Er2Pt2In (P4/mbm) by DFT (PBEsol) → mass density 13.15 g cm⁻³, ⟨dNN⟩ 2.842 angstrom, lattice constant a 7.562 angstrom, unit-cell parameter c 3.708 angstrom, ⟨d⟩ from the Er site to its 6 NNs 2.907 angstrom
Mg3RuPd2InPb2 (Amm2) by DFT (r2SCAN) → mass density 8.726 g cm⁻³, ⟨dNN⟩ 2.796 angstrom, lattice constant a 3.397 angstrom, b lattice parameter 13.28 angstrom, unit-cell parameter c 7.729 angstrom, ⟨d⟩ from the Pb site to its 4 NNs 2.783 angstrom